DFT results

PBEsol predicts that neutral antisite iron on the silicon sublattice in tetragonal triiron silicide (Fe₃Si) [P4/mmm] (32-atom host supercell, Fe-rich regime) has a formation energy of 0.11 eV. r²SCAN predicts that a neutral Co vacancy (9-fold site) in NbCo2Te3 [P21/m] (24-atom cell, from the pure elements) (remark: doubtful: it includes the strain energy of another functional's geometry) has a formation energy of 0.34 eV. HSE06 predicts that neutral antisite copper on the silicon sublattice in cubic BaCuSi [P2₁3] (24-atom host supercell, chemical potentials taken from the elemental phases) (remark: doubtful: it includes the strain energy of another functional's geometry) has a formation energy of 0.55 eV. HSE06 gives a neutral O vacancy (site 3 of 4) in MgAl4O7 [C2/c] (48-atom cell, from the pure elements) a formation energy of 6.56 eV. SCAN+rVV10 gives a neutral vacancy on the aluminum sublattice (next to 10 Al and 2 Ge) in tetragonal Al₈Ge [I4/mmm] (27-atom host supercell, Ge-rich regime) (remark: doubtful: it includes the strain energy of another functional's geometry) a formation energy of 0.63 eV. MACE-MPA-0 (machine-learned potential) predicts that a neutral vacancy on the antimony sublattice (next to 2 Al, 2 Ga and 4 Sb) in triclinic AlGa₃N₂Sb₂ [P1] (32-atom host supercell, chemical potentials taken from the elemental phases) has a formation energy of 0.46 eV. HSE06 gives a neutral vacancy on the oxygen sublattice (site 1 of 12) in monoclinic Al₅CdGa₅O₁₆ [Cm] (27-atom host supercell, chemical potentials taken from the elemental phases) a formation energy of 4.04 eV. PET-OMAD-S (machine-learned potential) gives a neutral germanium interstitial in rhombohedral Ge₂STe [R3m] (28-atom host supercell, chemical potentials taken from the elemental phases) a formation energy of 1.39 eV. vdW-DF3-opt2 gives neutral antisite lanthanum on the gallium sublattice in hexagonal Ga₃La [P6₃/mmc] (24-atom host supercell, Ga-rich regime) (remark: doubtful: it includes the strain energy of another functional's geometry) a formation energy of 3.91 eV. AM05 predicts that a neutral Mn-on-Pd antisite in MnPdAl2 [P4/mmm] (32-atom cell, from the pure elements) (remark: doubtful: it includes the strain energy of another functional's geometry) has a formation energy of 1.81 eV. r2SCAN-L gives a neutral vacancy on the platinum sublattice (next to 3 Se and 3 Te) in monoclinic PtSeTe [C2/m] (36-atom host supercell, chemical potentials taken from the elemental phases) (remark: doubtful: it includes the strain energy of another functional's geometry) a formation energy of 1.75 eV. LDA gives a neutral vacancy on the titanium sublattice in tetragonal Al₅RhTi [P4/mmm] (28-atom host supercell, chemical potentials taken from the elemental phases) (remark: doubtful: it includes the strain energy of another functional's geometry) a formation energy of 1.58 eV. r2SCAN+rVV10 gives a neutral selenium interstitial in rhombohedral GeSb₂Se₄ [R3m] (28-atom host supercell, chemical potentials taken from the elemental phases) (remark: doubtful: it includes the strain energy of another functional's geometry) a formation energy of 1.55 eV. r2SCAN+D3(BJ) predicts that neutral antisite sulfur on the platinum sublattice (next to 6 Se) in trigonal Pt₂S₂Se₄Sn [P3m1] (36-atom host supercell, chemical potentials taken from the elemental phases) has a formation energy of 2.31 eV. HSE06 gives a neutral Zn interstitial in spinel CdIn2O4 [Fd-3m] (28-atom cell, from the pure elements) (remark: doubtful: it includes the strain energy of another functional's geometry) a formation energy of 3.45 eV. MS-PBEl predicts that a neutral vacancy on the oxygen sublattice in tetragonal AgLiO₄Sr₂ [P4/mmm] (32-atom host supercell, chemical potentials taken from the elemental phases) (remark: doubtful: it includes the strain energy of another functional's geometry) has a formation energy of 2.10 eV. r²SCAN predicts that neutral antisite tantalum on the hafnium sublattice in rhombohedral C₂HfTa [R-3m] (28-atom host supercell, chemical potentials taken from the elemental phases) has a formation energy of 1.08 eV. PBEsol gives a neutral Al-on-P antisite (site 3 of 3) in Ga5AlP3Sb3 [Pmm2] (24-atom cell, from the pure elements) a formation energy of 2.83 eV. PET-OMAD-S (machine-learned potential) predicts that neutral antisite magnesium on the silver sublattice (next to 6 Ag and 6 Ga) in monoclinic Ag₅Ga₆Mg [C2/m] (36-atom host supercell, chemical potentials taken from the elemental phases) has a formation energy of -0.33 eV. vdW-DF3-opt2 predicts that a neutral W-on-Ti antisite in TiW6 [R-3m] (28-atom cell, Ti-rich) (remark: doubtful: it includes the strain energy of another functional's geometry) has a formation energy of 0.57 eV. PBEsol predicts that a neutral In vacancy (site 2 of 2) in KYIn2Cl6 [R3] (30-atom cell, from the pure elements) has a formation energy of 0.97 eV. SCAN+rVV10 predicts that a neutral He interstitial in Mg14InBi [P-6m2] (48-atom cell, from the pure elements) (remark: doubtful: it includes the strain energy of another functional's geometry) has a formation energy of 1.78 eV. r2SCAN+rVV10 gives a neutral titanium interstitial in hexagonal AsHfPTi [P6₃mc] (32-atom host supercell, chemical potentials taken from the elemental phases) (remark: doubtful: it includes the strain energy of another functional's geometry) a formation energy of 1.94 eV. r2SCAN+SOC predicts that a neutral vacancy on the iridium sublattice in monoclinic IrLa₄PdTe₂ [P2/m] (32-atom host supercell, chemical potentials taken from the elemental phases) (remark: doubtful: it includes the strain energy of another functional's geometry) has a formation energy of 1.87 eV. PBEsol gives a neutral vacancy on the oxygen sublattice (next to 2 Si) in orthorhombic HfO₈Si₂Sn [Cmmm] (24-atom host supercell, chemical potentials taken from the elemental phases) a formation energy of 6.15 eV. rev-vdW-DF2 predicts that neutral antisite platinum on the palladium sublattice in orthorhombic AlPdPt [Pnma] (24-atom host supercell, chemical potentials taken from the elemental phases) (remark: doubtful: it includes the strain energy of another functional's geometry) has a formation energy of 0.00 eV. MS0 gives neutral oxygen in an interstitial position in monoclinic Sb₅Sc₆Se [C2/m] (36-atom host supercell, chemical potentials taken from the elemental phases) (remark: doubtful: it includes the strain energy of another functional's geometry) a formation energy of -2.72 eV. r²SCAN gives a neutral vacancy on the sulfur sublattice (next to 4 Hg) in tetragonal CdHg₂S₃ [I-4m2] (30-atom host supercell, chemical potentials taken from the elemental phases) a formation energy of 1.42 eV. BLYP predicts that a neutral vacancy on the copper sublattice (next to 8 Al, 5 Cu and 1 Ni) in tetragonal Al₈Cu₃Ir₂Ni₃ [P4mm] (32-atom host supercell, chemical potentials taken from the elemental phases) (remark: doubtful: it includes the strain energy of another functional's geometry) has a formation energy of -0.10 eV. r²SCAN gives a neutral Al vacancy (site 2 of 4) in TiTaPt2Al4 [Pmm2] (32-atom cell, from the pure elements) a formation energy of 2.29 eV. HSE06 predicts that a neutral Cu vacancy in SrCuGe [P4/nmm] (24-atom cell, from the pure elements) (remark: doubtful: it includes the strain energy of another functional's geometry) has a formation energy of 1.10 eV. HSE06 predicts that a neutral vacancy on the palladium sublattice (site 3 of 4) in triclinic Bi₂Pd₅ [P-1] (28-atom host supercell, Bi-rich regime) (remark: doubtful: it includes the strain energy of another functional's geometry) has a formation energy of 0.08 eV.